DFT results

Within rev-vdW-DF2, the elementary step AlI3* + NiCl2* → AlClI3* + NiCl* on Al-terminated Ni2Al3(10-11) (remark: further bonds break past the saddle) is found to have a breaking Ni-Cl bond distance at the TS of 3.24 angstrom, a dTS(Al-Cl), forming bond of 2.21 angstrom, an imaginary frequency of the transition state (magnitude, rigid slab) of 40 1/cm, a transition-state net Bader charge of the adsorbate of -3.85 e and a zero-point energy contribution to the forward activation barrier of -0.01 eV.
The band of the rock of CH3 bonded to C (the 2nd highest in wavenumber of 3 such; 2 modes per cell) at the reacting site before the step O-H* + O-SiH2(NHtBu)* → (O)2SiH2* + tBuNH2 (earlier: SiH2(NHtBu)2 binds at O-H and loses NHtBu as tBuNH2) on amorphous InGaZnO4 with 6.9 OH per nm² (1.2 nm² cell) was studied in PBEsol (remark: not checked against measurements; one small patch, and a learned potential made the glass; rough, from few k-points), where its IIR per cell (in-plane, x + y) equals 24 km/mol.
an extra Ru atom in amorphous Y2O3 (charge +2, Fermi level at mid-gap, mean over cells' lowest sites) was studied in r2SCAN+rVV10 on r2SCAN geometries (remark: not checked against measurements; a learned potential made the glass; the glass settled further in some cells), where its solution energy referenced to bulk Ru equals 2.16 eV and its solution energy relative to a free Ru atom equals -4.51 eV.
Within PBEsol, the band of the Si-O stretch of OH bonded to Si (mixed with the motion of the slab's own bonds; 4 modes per cell) at the reacting site before the step O-H* + SiMe3(OMe) → O-SiMe2(OMe)* + CH4 on amorphous SiO2 with 4.1 OH per nm² (1.5 nm² cell) (remark: not checked against measurements; one small patch, and a learned potential made the glass; rough, from few k-points) is found to have an IIR per cell (in-plane, x + y) of 410 km/mol.
Within RPBE//rev-vdW-DF2, the reaction Al(CH3)3I* → Al(CH3)2I* + CH3* on Al/Cu-terminated η2-CuAl(001) (axes b < c < a) is found to have an ETS − EIS, with the adsorbed reactant as initial state of 0.29 eV.
A Si atom (bonded to C and 3 Cl) of intact adsorbed SiMeCl3 on bare Rh(111) (coverage 1.01 per nm²) was studied in r2SCAN ΔSCF on r2SCAN+rVV10 geometries (remark: not checked against measurements; at best metastable, as a reacted form is lower), where its core-level Si 2p3/2 binding-energy shift (relative to Si bonded to C and 3 Cl in gaseous SiMeCl3, after adding the adsorbate-free surface's work function) equals -1.13 eV, its initial-state part of the Si 2p3/2 shift (relative to Si bonded to C and 3 Cl in gaseous SiMeCl3, after adding the adsorbate-free surface's work function) equals 1.18 eV and its final-state (screening) part of the Si 2p3/2 shift (relative to Si bonded to C and 3 Cl in gaseous SiMeCl3, after adding the adsorbate-free surface's work function) equals -2.31 eV.
An ordered monolayer of the phosphonic acid C4H11O3P (R-PO(OH)2 → RPO3* + H2, R = butyl) on Cu(111) (clean surface) was studied in BEEF-vdW on rev-vdW-DF2 geometries (remark: not checked against measurements; a small difference, which magnifies errors; at one density or more, the molecules pull a cation off the surface, and may etch it), where its reaction energy ΔEr per molecule inserted into the monolayer (from 4.55 to 5.21 molecules/nm², negative if downhill) equals 2.4 eV.
The Si–Sr complex (Si_Hf–Sr_Hf) in ordered Hf0.5Zr0.5O2 (No. 7) (polar orthorhombic phase, Hf and Zr in alternate (001) planes, charge -1, spin 1/2, about C1 symmetry, nucleus: O with 1 Si at 1.68 Å, 1 Zr at 2.25 Å and 1 Sr at 2.62 Å, 2.07 Å from the atom with the most spin) was studied in HSE06 (remark: this charge is never the stable one), where its smallest-magnitude principal value of the ¹⁷O hyperfine tensor equals -32.5 MHz, its principal component of A(¹⁷O) with the second-largest magnitude equals -32.6 MHz, its largest-magnitude principal value of the ¹⁷O hyperfine tensor equals -206 MHz and its core contribution to the ¹⁷O Fermi contact term equals 48.7 MHz.
Within DD-PBE0 on HSE06 geometries, O-site S (S_O) in m-zirconia (charge +1, spin 1/2, on the O site with 3 Zr at a mean 2.09 Å, about C1 symmetry, nucleus: O with 4 Zr at 2.14 to 2.33 Å, 2.95 Å from the atom with the most spin) (remark: this charge is never the stable one) is found to have an isotropic hyperfine parameter a for ¹⁷O of -5.99 MHz, an electron–nuclear dipolar coupling constant T for ¹⁷O (A∥ = A_iso + 2T) of -2.24 MHz, a ¹⁷O nuclear quadrupole coupling e²Qq/h of -0.81 MHz and a net spin within the atom's Voronoi cell of 0.013 electrons.
F_i migration in RuTi (No. 221) was studied in r2SCAN+rVV10 on rescaled r2SCAN geometries (remark: not checked against measurements), where its Em (3D diffusion, without ZPE) equals 0.67 eV and its 3D diffusion barrier with r2SCAN zero-point correction equals 0.66 eV.
SiH2Cl2(ads) → SiH2Cl(ads) + Cl(ads) on Si-terminated CoSi2(111), CO-precovered at 3.6 nm⁻² (cell cross-section 1.12 nm^2) was studied in rev-vdW-DF2 (remark: not checked against measurements), where its reaction energy for separately adsorbed reactants and products equals -0.34 eV.
Within PBEsol ΔSCF on r2SCAN geometries, the Zn–vacancy complex (Zn_Ga–V_As) in CuAu-I ordered In0.5Ga0.5As (No. 115) (In and Ga in alternate (001) planes (the real alloy is mostly random), charge +2, atom: As with 1 Zn at 2.40 Å, 1 Ga at 2.45 Å and 2 In at 2.61 to 2.64 Å, 2.4 Å from the defect) (remark: such values missed their lab check; one k-point can split like atoms by about 0.3 eV) is found to have a change in arsenic 3d binding energy from its perfect-crystal value of 0.21 eV.